Calculated properties

We ran r2SCAN on a (110)-oriented YAgSnTe3 surface (#11) (7.6 Å slab) and found that its valence band maximum below the vacuum level is 5.20 eV.
We ran WC on a (100)-oriented VWMoGe6 surface (#42) (7.0 Å slab) (remark: doubtful: it includes the strain energy of another functional's geometry) and found that its γ_surf is 1.85 J/m².
When Mg-site Ir (site 1 of 2) in Mg2SiO4 (#164) (sublattice concentration 1/12) is calculated with SCAN+rVV10, the calculated largest gap near E_F is 2.367 eV and the calculated occupied-unoccupied gap is 0.000 eV. When undoped Mg2SiO4 (forsterite, Pnma) is measured, the optical gap is 7.5 eV (single crystal, onset of absorption, possibly excitonic, band gap may be higher, optical transmission).
We ran HSE06 on a (100)-oriented GdAu2Si2 surface (#139) (8.5 Å slab) (remark: doubtful: it includes the strain energy of another functional's geometry) and found that its γ_surf is 1.26 J/m².
We ran PBEsol on Co substituting for Rh in Mn3Rh2Se8 (C2/m) (1 in 4) (remark: not the ground state) and found that its density of states within about 0.4 eV of the Fermi energy is 0.527 states/eV per atom, its spin polarization P close to the Fermi level is -13.00 %, its net spin magnetisation per cell is 21.35 μ_B and its maximum local spin moment is 4.074 μ_B.
We ran HSE12s on Ga-site Cd in UGa3 (#221) (sublattice concentration 1/24) (remark: doubtful: the result may have an error that comes from the set-up or the analysis) and found that its maximum local spin moment is 2.352 μ_B.
When Cs2Mn3Te4 (#72) is calculated with r2SCAN (remark: not the ground state), the maximum local spin moment is 4.589 μ_B.
We ran PBEsol on a (10-10)-oriented Sr2Cu3Al6 surface (#189) (13.4 Å slab) and found that its γ_surf is 0.94 J/m².
When Pb-site Bi in Pb2TiNbO6 (#123) (sublattice concentration 1/8) is calculated with r2SCAN, the substitution energy E_sub is 2.02 eV.
We ran PBEsol+DMFT on CaMn7O12 (Im-3) (remark: not the ground state) and found that its largest screened d-shell local moment in the paramagnetic phase is 3.957 μ_B and its maximum equal-time d-shell moment is 4.037 μ_B.
We ran r2SCAN on the (110) surface of ZrRuNiIn (F-43m) (4.5 Å film) and found that its γ_surf is 1.54 J/m².
When NaLaFeWO6 (#4) is calculated with OFR2, the density of states within about 0.4 eV of the Fermi energy is 0.165 states/eV per atom, the spin polarization P close to the Fermi level is -99.83 % and the maximum local spin moment is 3.576 μ_B.
We ran r2SCAN+rVV10 on the (110) surface of PtNiSb4 (P2/m) (6.3 Å film) and found that its valence band maximum below the vacuum level is 4.75 eV.
We ran TM on La3Y3PSb5 (#1) (remark: doubtful: it includes the strain energy of another functional's geometry) and found that its formation energy referenced to the C2/m phases of La6PSb5 and Y6PSb5 is 12.26 meV per atom.
We ran r2SCAN on Ba-site Ti in cubic BaSnO3 (#221) (sublattice concentration 1/7) (remark: doubtful: the moment doesn't fit the electron count, so bands are partly filled on this k-mesh) and found that its net spin magnetisation per cell is 1.395 μ_B and its maximum local spin moment is 0.908 μ_B.
We ran r2SCAN+D4 on BeMg2Te2Se (#8) and found that its effective mass of electrons is 0.26 m0.
When a (11-20)-oriented GaBAs2 surface (#156) (3.7 Å slab) is calculated with HSE06, the γ_surf is 0.37 J/m².
When Sr2SbBr (#141) is calculated with SevenNet-0 (machine-learned potential), the Hill shear modulus is 14.31 GPa, the Young's modulus E in the Hill approximation is 38.60 GPa, the stiffness matrix element C11 is 79.22 GPa, the stiffness matrix element C12 is 27.50 GPa, the stiffness matrix element C13 is 25.13 GPa and the stiffness matrix element C33 is 70.23 GPa.
We ran EAM (force field) on Cu5Al4 (I4/mmm) and found that its V/N is 14.3 A^3/atom.
We ran HSE06+D3 on AgBSe2 (#2) and found that its calculated band-gap energy is 1.93 eV.
When ScZr2Al (P4/mmm) is calculated with PBEsol, the density of states within about 0.4 eV of the Fermi energy is 0.938 states/eV per atom.
When W-site In (site 2 of 2) in TaNbW2Se8 (#156) (sublattice concentration 1/8) is calculated with rVV10, the substitution energy E_sub is 3.44 eV.
We ran vdW-DF3-opt2 on HfPt7 (#139) (remark: doubtful: it includes the strain energy of another functional's geometry) and found that its E_f is -0.57 eV per atom.
We ran r2SCAN on a (11-20)-oriented LiSrP surface (#187) (4.2 Å slab) and found that its γ_surf is 0.66 J/m².
When a neutral As vacancy in LaRu2SiAs (#107) (25-atom host supercell, chemical potentials taken from the elemental phases) is calculated with PET-OMAD-S (machine-learned potential), the formation energy is 4.32 eV.
When Re-site W in LiBa2ReN4 (#11) (doped with 12.5% tungsten) is calculated with HISS, the calculated occupied-unoccupied gap is 1.940 eV, the net spin magnetisation per cell is 1 μ_B and the maximum local spin moment is 0.601 μ_B.
When a neutral native Ag interstitial in Ag3GaBi3S8 (#166) (supercell of 30 atoms) is calculated with r2SCAN, the largest displacement of a host atom is 0.567 Å.
When MgB2C2 (Pnnm) is calculated with r2SCAN, the unit cell dimension a is 4.617 Å, the b lattice parameter is 7.201 Å and the c-axis length is 2.765 Å.
We ran PBEsol on Zn-site Hg in ZrCo2Zn (#123) (sublattice concentration 1/8) and found that its density of states within about 0.4 eV of the Fermi energy is 0.342 states/eV per atom.
We ran r2SCAN on V3Mo (#225) and found that its unit cell dimension a is 6.043 Å, its crystal density is 7.489 g cm⁻³, its average nearest-neighbor distance is 2.617 Å and its closest atom–atom distance is 2.617 Å.
We ran N12 on Mo-site W (next to 6 Se) in a sheet of NbMo2Se4Te2 (sublattice concentration 1/6) (remark: doubtful: the cells may differ in a second way, such as a distortion that only some of them made, so their differences needn't come from the stated change) and found that its density of states within about 0.4 eV of the Fermi energy is 0.560 states/eV per atom.
We ran r2SCAN on a (11-20)-oriented FeIr2Pd surface (#166) (5.4 Å slab) (remark: doubtful: it includes the strain energy of another functional's geometry) and found that its γ_surf is 2.51 J/m².